Q: What does CCSD(T)//ωB97X-D3(BJ) give for the gas-phase dissociative electron attachment e⁻ + SiH(SiH3)2 → Si(SiH3)2 + H⁻ (remark: not checked against measurements)?
A: The thermochemical threshold energy at 0 K is 2.35 eV.

Task: estimate the r2SCAN-D4//ωB97X-D3(BJ) result for the gas-phase dissociative electron attachment e⁻ + IrCp(SMe2) → Ir(SMe2)⁻ + Cp (remark: not checked against measurements; a ground state's spin is unsure).
Answer: thermochemical threshold energy at 0 K 2.91 eV

Q: What does PBE0-D3(BJ)//ωB97X-D3(BJ) give for the gas-phase electron–InCl₂(NH₃) collision process yielding the InCl(NH₃)⁺ fragment ion, a neutral Cl atom and 2 free electrons (remark: not checked against measurements)?
A: The thermochemical threshold energy at 0 K is 10.40 eV.

Q: What does CCSD(T)//ωB97X-D3(BJ) give for the gas-phase ion-pair formation e⁻ + Si(NH2)(OMe)2 → Si(NH2)(OMe)⁺ + OCH3⁻ + e⁻ (remark: not checked against measurements)?
A: The thermochemical threshold energy at 0 K is 9.66 eV.

Q: What does CCSD(T)//ωB97X-D3(BJ) give for the gas-phase ion-pair formation e⁻ + SnOBr2 → SnOBr⁺ (rearranged) + Br⁻ + e⁻ (remark: not checked against measurements)?
A: The thermochemical threshold energy at 0 K is 7.40 eV.

Q: What does PBE0-D3(BJ)//ωB97X-D3(BJ) give for the gas-phase ion-pair formation e⁻ + Ta(allyl)Cl4 → Ta(allyl)Cl3⁺ + Cl⁻ + e⁻ (remark: not checked against measurements)?
A: The thermochemical threshold energy at 0 K is 6.75 eV.

Task: estimate the r2SCAN-D4//ωB97X-D3(BJ) result for the gas-phase dissociative electron attachment e⁻ + LaH(vinyl)2 → LaH(vinyl)⁻ + C2H3 (remark: not checked against measurements).
Answer: thermochemical threshold energy at 0 K 2.47 eV

Task: estimate the ωB97M-V//ωB97X-D3(BJ) result for electron-impact dissociative attachment of BF₂(NH₂) gas forming BF(NH₂) and F⁻ (remark: not checked against measurements).
Answer: thermochemical threshold energy at 0 K 4.01 eV

Task: estimate the r2SCAN-D4//ωB97X-D3(BJ) result for the gas-phase dissociative ionization e⁻ + iPrOH → OiPr⁺ (rearranged) + H + 2 e⁻ (parent molecule: isopropanol).
Answer: thermochemical threshold energy at 0 K 9.91 eV

Task: estimate the ωB97M-V//ωB97X-D3(BJ) result for the gas-phase dissociative ionization e⁻ + SnMe2(vinyl) → SnMe(vinyl)⁺ + CH3 + 2 e⁻ (remark: not checked against measurements).
Answer: thermochemical threshold energy at 0 K 9.29 eV

Task: estimate the r2SCAN-D4//ωB97X-D3(BJ) result for the gas-phase ion-pair formation e⁻ + TaCl4 → TaCl3⁺ + Cl⁻ + e⁻ (remark: not checked against measurements).
Answer: thermochemical threshold energy at 0 K 8.35 eV

Q: What does CCSD(T)//ωB97X-D3(BJ) give for electron attachment to an isolated ZrCl₂(OH)₂ molecule with dissociation into neutral ZrCl₂(OH) and the OH⁻ anion (remark: not checked against measurements)?
A: The thermochemical threshold energy at 0 K is 3.66 eV.

Q: What does CCSD(T)//ωB97X-D3(BJ) give for the gas-phase dissociative ionization e⁻ + SiCl2(SMe2) → SiCl2⁺ + Me2S + 2 e⁻ (remark: not checked against measurements)?
A: The thermochemical threshold energy at 0 K is 10.32 eV.

Q: What does r2SCAN-D4//ωB97X-D3(BJ) give for the ionizing electron–W(CO)₅(PH₃) collision producing W(CO)₅ + PH₃⁺ + 2e in the gas phase (remark: not checked against measurements)?
A: The thermochemical threshold energy at 0 K is 11.33 eV.

Task: estimate the B2GP-PLYP-D3(BJ)//ωB97X-D3(BJ) result for the gas-phase dissociative ionization e⁻ + AsBr2 → AsBr + Br⁺ + 2 e⁻ (remark: not checked against measurements).
Answer: thermochemical threshold energy at 0 K 14.24 eV

Q: What does ωB97M-V//ωB97X-D3(BJ) give for the gas-phase ion-pair formation e⁻ + ZrCl(NMe2) → ZrCl⁺ + NMe2⁻ + e⁻ (remark: not checked against measurements; a ground state's spin is unsure)?
A: The thermochemical threshold energy at 0 K is 10.02 eV.

Task: estimate the PBE0-D3(BJ)//ωB97X-D3(BJ) result for the gas-phase dissociative electron attachment e⁻ + GeMe2(NMe2) → GeMe(NMe2)⁻ + CH3 (remark: not checked against measurements).
Answer: thermochemical threshold energy at 0 K 1.39 eV

Task: estimate the ωB97M-V//ωB97X-D3(BJ) result for the gas-phase dissociative electron attachment e⁻ + NbO(NH2) → Nb(NH2)⁻ + O (remark: not checked against measurements).
Answer: thermochemical threshold energy at 0 K 6.63 eV

Task: estimate the ωB97M-V//ωB97X-D3(BJ) result for CH₂Br⁻ formation by electron attachment to gas-phase CH₂Br₂ with loss of a neutral bromine atom (remark: not checked against measurements).
Answer: thermochemical threshold energy at 0 K 1.80 eV

Q: What does B2GP-PLYP-D3(BJ)//ωB97X-D3(BJ) give for the gas-phase dissociative electron attachment e⁻ + MgMe(OH) → Mg(OH) + CH3⁻ (remark: not checked against measurements)?
A: The thermochemical threshold energy at 0 K is 2.70 eV.

Task: estimate the CCSD(T)//ωB97X-D3(BJ) result for the gas-phase dissociative electron attachment e⁻ + GaH2(NMe3) → GaH2⁻ + NMe3 (remark: not checked against measurements).
Answer: thermochemical threshold energy at 0 K -0.18 eV

Task: estimate the r2SCAN-D4//ωB97X-D3(BJ) result for RuF(CO)₂⁻ formation by electron attachment to gas-phase RuF₂(CO)₂ with loss of a neutral fluorine atom (remark: not checked against measurements; a ground state's spin is unsure).
Answer: thermochemical threshold energy at 0 K 0.93 eV

Q: What does r2SCAN-D4//ωB97X-D3(BJ) give for the gas-phase ion-pair formation e⁻ + GaMe2I → GaMeI⁺ + CH3⁻ + e⁻ (remark: not checked against measurements)?
A: The thermochemical threshold energy at 0 K is 9.80 eV.

Q: What does r2SCAN-D4//ωB97X-D3(BJ) give for the ionizing electron–GeCl₂(NH₃) collision producing GeCl₂ + NH₃⁺ + 2e in the gas phase (remark: not checked against measurements)?
A: The thermochemical threshold energy at 0 K is 10.82 eV.